DFT results

Calculations on CaZnSe2 [Pmn21] with r2SCAN+rVV10, harmonic yield a square root of the one-axis MSD of zinc atoms at 298 K calculated with the r²SCAN functional of 0.125 Å.
With r2SCAN+rVV10, harmonic, we obtain for Y3Au4Zn2 [Amm2] a square root of the one-axis MSD of zinc atoms at 298 K calculated with the r²SCAN functional of 0.106 Å.